First-principles data

compound & space group & system & theory & remark & result \\
\hline
In$_5$AlP$_6$ & Pmm2 & on the lattice of In5AlAs6 & PBEsol & - & theoretical smallest valence-to-conduction band gap at the same k-point 0.298 eV \\
L12 TiIr$_3$ & Pm$\bar{3}$m & - & MACE-MPA-0 (machine-learned potential) & without LO-TO splitting & highest Γ-point phonon frequency 186 cm-1 \\